Simulation summary

PbPd6La (P4/mmm)
functional: MACE-MPA-0 (machine-learned potential)
bulk modulus: 118 GPa

LiTaS3 (Pnma)
functional: PBEsol
density: 5.182 g/cm3
average nearest-neighbor distance: 2.354 Å
a: 6.007 Å
b-axis lattice constant: 10.92 Å
c lattice constant: 5.550 Å
mean first-shell distance ⟨R⟩ for the S site: 2.442 Å

Li2GeCl4 (I4/mmm)
functional: BEEF-vdW
mean atomic volume: 26 A^3/atom

MgRaSbH (P3m1), at the lattice parameters of RaMgAsH
functional: PET-MAD-S 1.6 (machine-learned potential)
bulk modulus: 51 GPa

KLaHfTiO6 (F-43m)
functional: r2SCAN
mean atomic volume: 13 A^3/atom

BaZn2Bi2 (I4/mmm)
functional: revTPSS
remark: doubtful: it includes the strain energy of another functional's geometry
enthalpy of formation: -0.4 eV/atom

AuK5P2 (R-3m)
functional: PBEsol
single-crystal elastic constant C33: 56.07 GPa
single-crystal elastic constant C44: 4.88 GPa
isotropic Poisson ratio (VRH): 0.318
polycrystalline P-wave velocity: 3.262 km/s
transverse wave speed c_T in a polycrystalline solid: 1.687 km/s
Debye temperature derived from elastic moduli: 182.1 K

FeN3O3Br (P63mc)
functional: r2SCAN+rVV10
theoretical band gap E_g: 1.6 eV

Sr3MgO4 (Pm-3m)
functional: DD-r2SCANH+SOC
theoretical smallest direct gap: 4.937 eV

Co2Sr2O5 (P4/mmm)
functional: PBEsol
remark: doubtful
power reflection coefficient at 589 nm: 59.89 %
index of refraction n for 589 nm light: 1.359
absorption index k at 589 nm: 2.826
index of refraction n for 193 nm light: 1.677
absorption index k at 193 nm: 0.654

Pd3NiTe6 (Cm), at the lattice parameters of Pd3PtTe6
functional: PBEsol
average nearest-neighbor distance: 2.644 Å
mean bond length between the Ni site and its 6 nearest neighbours: 2.563 Å

RbCdCO3H (P-6m2)
functional: r2SCAN
mean atomic volume: 14 A^3/atom